First-principles data

According to r2SCAN meta-GGA, TlCu2TaS4 (Ama2) has a theoretical E_g of 1.99 eV.

At the r²SCANh level, Ag15N32P15SiZn (No. 82) shows a theoretical E_g of 3.01 eV.

According to HSE06 hybrid DFT, Al3Ba2CsLa4O22Ta2Ti2 (No. 14) has a theoretical E_g of 3.64 eV.

At the HSE06 hybrid DFT level, As2Ca3Mg2Te2 (No. 166) shows a theoretical E_g of 2.00 eV.

According to HSE06 hybrid DFT, ordered Sn0.75Ge0.25Se (No. 6) has a theoretical E_g of 1.05 eV.

According to HSE06 hybrid DFT, Al2AsCs2RbSe3 (No. 31) has a theoretical E_g of 0.42 eV.

At the HSE06 hybrid DFT level, Cu2TiMo3Se8 (R-3m) shows a theoretical E_g of 0.94 eV.

According to r²SCAN+rVV10, SSe8 (No. 5) has a theoretical E_g of 1.19 eV.

At the HSE06 hybrid DFT level, FeNiSb2TiZr (No. 160) shows a theoretical E_g of 1.45 eV.

According to DD-r²SCANH with spin-orbit coupling, Rb2CaCdF6 (P4/mcc) has a theoretical E_g of 9.99 eV.

At the r²SCANh level, Ca7O32RaW8 (No. 5) shows a theoretical E_g of 5.55 eV.

At the r2SCAN meta-GGA level, BaCdTe2 (No. 62) shows a theoretical E_g of 1.58 eV.

In experiments on SnS2 (P-3m1), the band gap is 2.2 eV (298 K, direct). According to r²SCAN+rVV10, SnS2 (P-3c1) has a theoretical E_g of 1.76 eV.

At the HSE06 hybrid DFT level, AuO2Y (No. 166) shows a theoretical E_g of 3.60 eV.

According to DD-RSH-CAM with spin-orbit coupling, BaKNbO6Zr (No. 216) has a theoretical E_g of 4.68 eV.

At the r2SCAN meta-GGA level, CoIr2W (No. 63) shows a theoretical E_g of 0.00 eV.